DFT results

[r²SCAN] Al3Ga2As5 (#160): formation energy = -0.56 eV per atom